DFT results

K3Cr(O2)4 [I-42m] by DFT (r2SCAN) → effective mass of holes in the a–b plane 4.0 m₀, hole eff. mass (c direction) 38 m₀
CaGeSe2 [P2_1/m] by r²SCAN+rVV10 → mh* along b 0.14 m₀, hole effective mass along the a axis 0.40 m₀, hole effective mass mh* normal to the (001) plane 23 m₀
AsCsSe4Sr [P2_1/m] by r²SCAN+rVV10 → mh* along b 0.35 m₀, hole mass mh at 3 degrees from [10−1] 9.4 m₀, hole mass mh at 17 degrees from [101] 17 m₀
Br2ClRbSr [Cmcm] by r²SCAN+rVV10 → hole eff. mass (c direction) 2.1 m₀, mh* along b 4.3 m₀, hole effective mass along the a axis 4.5 m₀